{"formula": "α-quartz SiO₂(0001) slab at a geminal hydroxyl coverage of 9.7 OH/nm²", "case": "etch step (*O)2SiF2 + HBr(g) → (*O)SiBrF2 + *OH (HBr breaking the Si-O back bond), in-plane cell area of 1.44 nm²", "xc": "r2SCAN+rVV10", "theoretical gap between the highest occupied and lowest unoccupied levels of the thin slab before reaction, including surface states [eV]": 6.22, "theoretical thin-slab band gap including surface states at the transition state [eV]": 5.61, "theoretical band gap of the thin slab with adsorbed products, including surface states [eV]": 6.09}
{"formula": "β-Si₃N₄(0001) with surface group densities of 6.0 nm⁻² for NH₂ and 6.0 nm⁻² for NH", "case": "etch step (*N)2(*NH)Si(CH3) + H2O(g) → (*N)2Si(CH3)(OH)···*NH2 (H2O adding across the Si-N back bond (to *NH)), in-plane cell area of 1.50 nm²", "xc": "HSE06-D3(BJ)//r2SCAN+rVV10", "theoretical gap between the highest occupied and lowest unoccupied levels of the thin slab before reaction, including surface states [eV]": 4.18, "highest occupied level of the slab relative to the vacuum level before reaction [eV]": -4.92, "vacuum-referenced lowest unoccupied eigenvalue of the slab prior to the step [eV]": -0.74, "theoretical thin-slab band gap including surface states at the transition state [eV]": 4.34, "theoretical band gap of the thin slab with adsorbed products, including surface states [eV]": 4.27}
{"formula": "Si(100)-(2×1), with one H on each dimer atom", "case": "etch step (*Si)2(*SiH)SiBr + HCl(g) → (*Si)2SiBrCl + *SiH2 (HCl breaking the Si-Si dimer bond), 1.18 nm² cell", "xc": "r2SCAN+rVV10", "remark": "its k-points omit Γ, so the gap may be too wide", "theoretical gap between the highest occupied and lowest unoccupied levels of the thin slab before reaction, including surface states [eV]": 1.67, "theoretical gap between the highest occupied and lowest unoccupied levels of the thin slab, surface states included, after the step and loss of any gaseous product [eV]": 1.73}